crystal & case & functional & remark & result \\
\hline
a-HfO2 with an OH site density of 6.7 sites/nm² & inhibitor layer of diethyl disulfide (bound by Et2S2 → Et2S2*), A = 1.19 nm² per cell & optB88-vdW//r2SCAN+rVV10 & r2SCAN+rVV10 missed its lab check on layers' densities and losses; one more molecule would fit; one patch of a glass that a learned potential made; this layer may not form & reaction energy per added molecule (from 0 to 0.8 per nm²) -1.36 eV; reaction energy per added molecule (from 0.8 to 1.7 per nm²) -0.76 eV \\
Ru(0001) (clean surface) & ordered monolayer of the amine C4H11N (R-NH2 → RNH2*, R = butyl) & BEEF-vdW on rev-vdW-DF2 geometries & not checked against measurements; a small difference, which magnifies errors & reaction energy per added molecule (on going from 3.97 to 4.54 per nm², negative if favourable) -1.3 eV; reaction energy per added molecule (on going from 4.54 to 5.29 per nm², negative if favourable) -0.6 eV \\
bare (110) face of copper & inhibitor layer of aniline (bound by aniline → C6H6N* + ½ H2), A = 1.08 nm² per cell & r2SCAN+rVV10 & this method missed its lab check on layers' densities and losses & reaction energy per added molecule (from 0 to 0.9 per nm²) -1.42 eV; reaction energy per added molecule (from 0.9 to 1.9 per nm²) -1.25 eV; reaction energy per added molecule (from 1.9 to 2.8 per nm²) -0.94 eV; reaction energy per added molecule (from 2.8 to 3.7 per nm²) -1.16 eV; reaction energy per added molecule (from 3.7 to 4.6 per nm²) -0.16 eV \\
a-SiO2 with an OH site density of 4.1 sites/nm² & inhibitor layer of butanethiol (bound by BuSH + OH* → C4H9S* + H2O), A = 1.45 nm² per cell & r2SCAN+rVV10 & this method missed its lab check on layers' densities and losses; one patch of a glass that a learned potential made; the full layer is unfavourable at 200 °C and 100 Pa; the slab has a lower form; this layer may not form & reaction energy per added molecule (from 2.8 to 3.4 per nm²) 0.73 eV; reaction energy per added molecule (from 3.4 to 4.1 per nm²) 1.15 eV \\
bare Mo(110) & ordered monolayer of the carboxylic acid C12H24O2 (R-COOH → RCOO* + ½ H2, R = undecyl) & r2SCAN+rVV10 on rev-vdW-DF2 geometries & not checked against measurements; a small difference, which magnifies errors; at one density or more, a carboxylate has bent over, and binds through its carbon too & reaction energy per added molecule (on going from 3.58 to 4.09 per nm², negative if favourable) -2.6 eV; reaction energy per added molecule (on going from 4.09 to 4.77 per nm², negative if favourable) -3.4 eV \\
W(110) (clean surface) & ordered monolayer of the thiol C6H6S (R-SH → RS* + ½ H2, R = phenyl) & BEEF-vdW on rev-vdW-DF2 geometries & not checked against measurements; a small difference, which magnifies errors & reaction energy per added molecule (on going from 3.54 to 4.04 per nm², negative if favourable) -2.5 eV; reaction energy per added molecule (on going from 4.04 to 4.72 per nm², negative if favourable) -2.0 eV \\